Simulation summary

An O atom (of a hydroxyl; neighbours Ga at 1.89 Å (which has 4 O), Zn at 2.00 Å (4 O), In at 2.48 Å (6 O); H at 1.017 Å; 1.02 Å from the defect) at interstitial H (charge +1; as a hydroxyl; nearest metals Zn at 2.4 Å, In at 2.6 Å, Ga at 2.6 Å, In at 2.8 Å and In at 2.9 Å) in amorphous InGaZnO₄ generated with a cooling rate of 270 K/ps was studied in r2SCAN (remark: not checked against measurements; a learned potential made the glass; without the cell's charged background, about 0.2 eV higher per unit of positive charge; with the core hole its sign may differ), where its O 1s XPS binding energy shift (initial-state approximation) referenced to the mean of all O sites in the defect-free film equals 0.75 eV and its initial-state contribution to the O 1s binding energy shift, referenced to the same atom with no defect present equals 0.86 eV.